Simulation summary

vdW-DF run on monoclinic Sc₂Fe₂CSn₂ in C2/m, (010) surface, 6.7 Å thick layer finished: electronic DOS in a window of about ±0.2 eV centered on the Fermi energy = 0.610 states/eV per atom, spin polarization near EF = 6.23 %, maximum atom-resolved spin moment = 2.160 μ_B